Formula & Case & Functional & Remark & Calculated pre-kick E_gap of the slab [eV] \\
\hline
dimerized Si0.5Ge0.5(100) (2×1) with one H adsorbed on every dimer atom & recoil ejection of GeH from the surface, kick along the outward normal to the group GeH as a whole, which has 2 Ge-Ge and 1 Ge-Si bonds to the surface and whose Ge lies 1.45 Å below the highest atom, 1.22 nm² cell at 0 K & DFT (r2SCAN) & on a coarse k-mesh that may miss the band edges & 1.71 \\
initially bare Si(100), with buckled dimers (p(2×2)), then modified (added HF: 0.8 per nm²) & recoil ejection of F from the surface, kick along the outward normal to the F atom, which has 1 F-Si bond to the surface and is outermost, 1.18 nm² cell at 0 K & DFT (r2SCAN) & on a coarse k-mesh that may miss the band edges & 0.64 \\
chlorinated monoclinic HfO2(-111), with 2.3 terminal Cl and 6.9 bridging Cl per nm² & recoil ejection of Cl from the surface, momentum imparted along the outward normal to the topmost atom, Cl, held to the surface by 1 Cl-Hf bond, 1.31 nm² surface cell at 0 K & DFT (r2SCAN) & on a coarse k-mesh that may miss the band edges & 3.66 \\
bare β-Si3N4(10-10) & recoil ejection of N from the surface, kick along the outward normal to the N atom, which has 2 N-Si bonds to the surface and is outermost, 1.32 nm² cell at 0 K & DFT (r2SCAN) & on a coarse k-mesh that may miss the band edges & 1.90 \\
rearranged form of amorphous SiO2 with F & recoil ejection of F from the surface, momentum imparted along the outward normal to the topmost atom, F, held to the surface by 1 F-Si bond, 1.45 nm² surface cell at 0 K & DFT (r2SCAN) & a learned potential made the glass; on a coarse k-mesh that may miss the band edges & 6.54 \\